Simulation summary

Cu(Me-amd) adsorbed on Al-terminated θ-CuAl2(001) precovered with 21.9 Cu per nm² (1.46 nm² cell, Me-amd: N,N'-dimethylacetamidinate) was studied in rev-vdW-DF2 (remark: the surface itself rearranges; the layer rearranges into a lower form than its reference; an adsorbed state may be short-lived; the layer has a lower arrangement that the search missed; the layer is metastable), where its shortest bond from adsorbate Cu to surface Cu equals 2.40 Å, its d_min(N–Cu), adsorbate N to surface Cu equals 2.04 Å, its longest intra-adsorbate C-N bond length equals 1.48 Å, its d(C–C) in the adsorbate equals 1.51 Å and its d(Cu–N) in the adsorbate equals 1.93 Å.